r²SCAN gives RuRhAl2 [#123] a N(EF) of 0.36 per eV per atom.
r²SCAN predicts that Ta4WS8 [#194] has a N(EF) of 0.065 per eV per atom.
r²SCAN predicts that Ni4Ga3Si [#146] has a N(EF) of 0.24 per eV per atom.
r²SCAN gives Hf4Ni15Ga [#123] a N(EF) of 0.24 per eV per atom.
r²SCAN gives Ca2MgIr3Ga4 [P-4m2] a N(EF) of 0.44 per eV per atom.
r²SCAN gives HfCoNiCu [#47] a N(EF) of 0.15 per eV per atom.
r²SCAN+rVV10 predicts that Ba2LaS3 [#12] has a N(EF) of 0.32 per eV per atom.
r²SCAN gives YRh4ZnIn2 [#123] a N(EF) of 0.17 per eV per atom.
r²SCAN predicts that Mg6Ni5Rh [#65] has a N(EF) of 0.32 per eV per atom.
r²SCAN gives Pt12AuIn3 [#123] a N(EF) of 0.98 per eV per atom.
r²SCAN gives CrNi3Rh12 [#123] a N(EF) of 0.92 per eV per atom.
r²SCAN gives Y2Ir5InGa2 [P4/mbm] a N(EF) of 0.41 per eV per atom.